DFT results

r²SCAN run on K4(O2)F6 (space group P-1) finished: m* of holes at 2° from the a-axis = 6.8 m_e
r²SCAN run on rhombohedral Cs2Na(CO3)2 (space group R-3m) finished: 5p-projected electron count per Cs site in the occupied bands = 5.9, Cs 5p-band center vs. EF (occupied states) = -6.80 eV, 2p-projected electron count per C site in the occupied bands = 1.4, C 2p-band center vs. EF (occupied states) = -5.91 eV, 2p-projected electron count per O site in the occupied bands = 4.8, O 2p-band center vs. EF (occupied states) = -3.18 eV
r²SCAN run on Hf4AlSnC2 (space group P-6m2) finished: carbon electric field gradient (Vzz) = 0.20 ×10²¹ V/m², ηQ(C) = 0.00
r²SCAN run on tetragonal V2Ni9Rh (space group P4/mmm) finished: net spin moment = 0.00 μ_B/atom
r2SCAN+U run on triclinic Li2PbNpBr8 (space group P-1) finished: distance between the nearest lithium and bromine atoms = 2.50 angstrom, distance between the nearest neptunium and bromine atoms = 2.74 angstrom, distance between the nearest lead and bromine atoms = 2.99 angstrom
r²SCAN run on Fe2Pd3Cu (space group P4/mmm) finished: Js = 1.04 T, spin polarization ratio at the Fermi level = -62 %
r²SCAN run on monoclinic Ba5Al2Si7 (space group C2/m) finished: 5p-projected electron count per Ba site in the occupied bands = 6.0, Ba 5p-band center vs. EF (occupied states) = -13.90 eV, 3p-projected electron count per Al site in the occupied bands = 2.4, Al 3p-band center vs. EF (occupied states) = -3.57 eV, 3p-projected electron count per Si site in the occupied bands = 3.3, Si 3p-band center vs. EF (occupied states) = -2.78 eV
r²SCAN run on monoclinic Au8In2Al (space group C2/m) finished: electronic density of states at the Fermi level N(EF) = 0.29 per eV per atom